compound, case, method, remark, result
"amorphous mixed oxide of indium, gallium and zinc in the atomic proportions 4:2:3", "O atom (neighbours In at 2.06 Å (which has 5 O), In at 2.15 Å (6 O), In at 2.25 Å (5 O)), pristine, quenched model 6, 1 eV broadening, energies calibrated against the measured ZnO peak", LAK with a full core hole on r2SCAN geometries, such values missed their lab check; a learned potential made the glass, O K-edge XANES onset energy at σ = 0.25 Mb 530.92 eV; center of gravity of the O K-edge absorption from 528 to 548 eV 538.21 eV; energy of the 1st of 5 peaks in the oxygen K-edge X-ray absorption spectrum 532.9 eV; O K-edge photoabsorption peak location (no. 2 of 5) 536.3 eV; energy position of peak 3 of 5 in the O K-edge absorption spectrum 541.9 eV; O K-edge XANES peak energy (peak 4 of 5) 544.5 eV
amorphous In-Ga-Zn oxide (In:Ga:Zn = 3:1:2), "O atom (neighbours Zn at 1.92 Å (which has 4 O), Ga at 2.06 Å (5 O), In at 2.11 Å (6 O), In at 2.12 Å (6 O)), defect-free, quenched sample 7, 1 eV broadening, energy scale calibrated to ZnO's measured peak", r2SCAN with half a core hole, such values missed their lab check; a learned potential made the glass, O K-edge XANES onset energy at σ = 0.25 Mb 532.05 eV; center of gravity of the O K-edge absorption from 528 to 548 eV 539.23 eV; energy of the 1st of 2 peaks in the oxygen K-edge X-ray absorption spectrum 533.7 eV; O K-edge photoabsorption peak location (no. 2 of 2) 540.4 eV
amorphous InGaZnO4 (cooled at 270 K/ps), "O atom (neighbours Ga at 1.99 Å (which has 5 O), In at 2.06 Å (4 O), In at 2.07 Å (5 O); 3.16 Å from the defect) at an O vacancy (charge 0; the missing O was bonded to 2 In, 1 Ga and 1 Zn; nearest metals Zn at 1.8 Å, In at 1.9 Å, In at 2.7 Å, Ga at 3.3 Å and Ga at 3.5 Å), 1 eV broadening, energy scale calibrated to ZnO's measured peak", r2SCAN with a full core hole, such values missed their lab check; a learned potential made the glass; includes a lasting rearrangement of the glass, O K-edge XANES onset energy at σ = 0.25 Mb 531.32 eV; center of gravity of the O K-edge absorption from 528 to 548 eV 538.51 eV; energy of the 1st of 3 peaks in the oxygen K-edge X-ray absorption spectrum 532.7 eV; O K-edge photoabsorption peak location (no. 2 of 3) 535.3 eV; energy position of peak 3 of 3 in the O K-edge absorption spectrum 539.8 eV
"amorphous mixed oxide of indium, gallium and zinc in the atomic proportions 1:3:6", O atom (of those within 4 Å) whose 1s level changes most at an O vacancy (charge 0), r2SCAN with half a core hole, such values missed their lab check; a learned potential made the glass; some sites may ionize in a larger cell; some sites include a lasting rearrangement of the glass, "mean O K-edge absorption onset over 33 sites (cross-section threshold 0.25 Mb, 1 eV broadening, calibrated to the measured ZnO peak) 531.75 eV; minimum O K-edge absorption onset over 33 sites (cross-section threshold 0.25 Mb, 1 eV broadening, calibrated to the measured ZnO peak) 530.51 eV; maximum O K-edge absorption onset over 33 sites (cross-section threshold 0.25 Mb, 1 eV broadening, calibrated to the measured ZnO peak) 533.02 eV; standard deviation (1σ) of the O K-edge absorption onset over 33 sites 0.60 eV; O K-edge XANES onset at 0.25 Mb (mean of the 3 sites with 1 Ga and 2 Zn nearest neighbours, broadened by 1 eV, energy scale aligned to the measured ZnO peak) 532.05 eV"
amorphous gallium-zinc oxide (1:2 Ga:Zn), "O atom (neighbours Ga at 1.87 Å (which has 4 O), Zn at 1.97 Å (4 O), Zn at 2.03 Å (4 O), Zn at 2.43 Å (5 O); 2.29 Å from the defect) at an O vacancy (charge +2; the missing O was bonded to 1 Ga and 2 Zn; nearest metals Zn at 2.0 Å, Ga at 2.0 Å, Zn at 2.2 Å, Ga at 3.2 Å and Zn at 3.2 Å), broadening width 1 eV, energies corrected to reproduce the experimental peak in ZnO", r2SCAN with half a core hole, such values missed their lab check; a learned potential made the glass; includes a lasting rearrangement of the glass, O K-edge XANES onset energy at σ = 0.25 Mb 532.01 eV; center of gravity of the O K-edge absorption from 528 to 548 eV 538.47 eV; energy of the 1st of 2 peaks in the oxygen K-edge X-ray absorption spectrum 535.5 eV; O K-edge photoabsorption peak location (no. 2 of 2) 539.2 eV
amorphous Ga-Zn oxide (Ga:Zn = 1:5), "mean spectrum of 8 random O atoms, defect-free, quenched sample 7, 1 eV broadening, energy scale calibrated to ZnO's measured peak", r2SCAN with a full core hole, such values missed their lab check; a learned potential made the glass, O K-edge XANES onset energy at σ = 0.25 Mb 532.03 eV; center of gravity of the O K-edge absorption from 528 to 548 eV 538.70 eV; energy of the 1st of 2 peaks in the oxygen K-edge X-ray absorption spectrum 534.6 eV; O K-edge photoabsorption peak location (no. 2 of 2) 536.8 eV
amorphous gallium-zinc oxide (5:1 Ga:Zn), "O atom (neighbours Ga at 1.90 Å (which has 4 O), Ga at 1.90 Å (5 O), Ga at 2.12 Å (5 O), Zn at 2.14 Å (4 O); 3.09 Å from the defect) at an O vacancy (charge +2; the missing O was bonded to 3 Ga and 1 Zn; nearest metals Ga at 2.1 Å, Ga at 2.3 Å, Ga at 2.8 Å, Zn at 2.9 Å and Ga at 3.1 Å), broadening width 1 eV, energies corrected to reproduce the experimental peak in ZnO", r2SCAN with half a core hole, such values missed their lab check; a learned potential made the glass; includes a lasting rearrangement of the glass, O K-edge XANES onset energy at σ = 0.25 Mb 532.97 eV; center of gravity of the O K-edge absorption from 528 to 548 eV 539.14 eV; energy of the 1st of 2 peaks in the oxygen K-edge X-ray absorption spectrum 534.5 eV; O K-edge photoabsorption peak location (no. 2 of 2) 537.7 eV
"amorphous mixed oxide of indium, gallium and zinc in the atomic proportions 3:2:1", "O atom (neighbours Ga at 1.88 Å (which has 4 O), Ga at 1.93 Å (4 O), In at 2.13 Å (6 O); 1.45 Å from the defect) at an O vacancy (charge +2; the missing O was bonded to 1 In and 2 Ga; nearest metals Ga at 1.7 Å, In at 2.3 Å, Ga at 2.9 Å, Ga at 3.0 Å and In at 3.5 Å), broadening width 1 eV, energies corrected to reproduce the experimental peak in ZnO", r2SCAN with a full core hole, such values missed their lab check; a learned potential made the glass, O K-edge XANES onset energy at σ = 0.25 Mb 532.28 eV; center of gravity of the O K-edge absorption from 528 to 548 eV 538.24 eV; energy of the 1st of 2 peaks in the oxygen K-edge X-ray absorption spectrum 534.4 eV; O K-edge photoabsorption peak location (no. 2 of 2) 537.9 eV
amorphous indium-gallium oxide (3:1 In:Ga), "O atom (neighbours In at 2.13 Å (which has 6 O), In at 2.14 Å (5 O), In at 2.19 Å (6 O), In at 2.20 Å (7 O)), pristine, quenched model 7, 1 eV broadening, energies calibrated against the measured ZnO peak", r2SCAN with a full core hole, such values missed their lab check; a learned potential made the glass, O K-edge XANES onset energy at σ = 0.25 Mb 531.84 eV; center of gravity of the O K-edge absorption from 528 to 548 eV 538.45 eV; energy of the 1st of 3 peaks in the oxygen K-edge X-ray absorption spectrum 533.6 eV; O K-edge photoabsorption peak location (no. 2 of 3) 538.2 eV; energy position of peak 3 of 3 in the O K-edge absorption spectrum 542.0 eV
"amorphous mixed oxide of indium, gallium and zinc in the atomic proportions 2:3:1", O atom (of those within 4 Å) whose 1s level changes most at an O vacancy (charge +2), LAK with a full core hole on r2SCAN geometries, such values missed their lab check; a learned potential made the glass; some sites include a lasting rearrangement of the glass, "mean O K-edge absorption onset over 36 sites (cross-section threshold 0.25 Mb, 1 eV broadening, calibrated to the measured ZnO peak) 531.92 eV; minimum O K-edge absorption onset over 36 sites (cross-section threshold 0.25 Mb, 1 eV broadening, calibrated to the measured ZnO peak) 530.18 eV; maximum O K-edge absorption onset over 36 sites (cross-section threshold 0.25 Mb, 1 eV broadening, calibrated to the measured ZnO peak) 532.88 eV; standard deviation (1σ) of the O K-edge absorption onset over 36 sites 0.56 eV; O K-edge XANES onset at 0.25 Mb (mean of the 8 sites with 2 In and 1 Ga nearest neighbours, broadened by 1 eV, energy scale aligned to the measured ZnO peak) 531.59 eV; O K-edge onset for O bonded to 2 In + 1 Ga + 1 Zn (σ = 0.25 Mb, 1 eV broadening, calibrated to expt. ZnO peak, avg. of 5 sites) 531.78 eV"
amorphous In-Zn oxide (In:Zn = 1:2), "O atom (neighbours Zn at 2.07 Å (which has 3 O), Zn at 2.07 Å (4 O), Zn at 2.11 Å (5 O), Zn at 2.13 Å (5 O), Zn at 2.32 Å (5 O); 2.67 Å from the defect) at an O vacancy (charge 0; the missing O was bonded to 4 Zn; nearest metals Zn at 1.4 Å, Zn at 1.6 Å, Zn at 1.7 Å, Zn at 2.3 Å and Zn at 3.1 Å), 1 eV broadening, energy scale calibrated to ZnO's measured peak", LAK with a full core hole on r2SCAN geometries, such values missed their lab check; a learned potential made the glass, O K-edge XANES onset energy at σ = 0.25 Mb 531.40 eV; center of gravity of the O K-edge absorption from 528 to 548 eV 538.17 eV; energy of the 1st of 4 peaks in the oxygen K-edge X-ray absorption spectrum 533.8 eV; O K-edge photoabsorption peak location (no. 2 of 4) 537.1 eV; energy position of peak 3 of 4 in the O K-edge absorption spectrum 542.0 eV; O K-edge XANES peak energy (peak 4 of 4) 546.5 eV
amorphous In-Ga oxide (In:Ga = 1:5), "mean spectrum of 8 random O atoms, defect-free, quenched sample 4, 1 eV broadening, energy scale calibrated to ZnO's measured peak", LAK with a full core hole on r2SCAN geometries, such values missed their lab check; a learned potential made the glass, O K-edge XANES onset energy at σ = 0.25 Mb 532.55 eV; center of gravity of the O K-edge absorption from 528 to 548 eV 538.94 eV; energy of the 1st of 2 peaks in the oxygen K-edge X-ray absorption spectrum 534.4 eV; O K-edge photoabsorption peak location (no. 2 of 2) 539.9 eV